## Si(100)-(2×1):Cl with one Cl per dimer atom, etch step (*Si)2(*SiCl)SiCl + HCl(g) → (*Si)2SiCl2 + *SiHCl (HCl breaking the Si-Si dimer bond; biaxially strained by +2%), 1.23 nm² supercell
rev-vdW-DF2//r²SCAN+rVV10 results
remark: not checked against measurements
adsorption energy before reaction (negative if bound): -0.15 eV
reaction energy (from the separated reactants to the product): -0.29 eV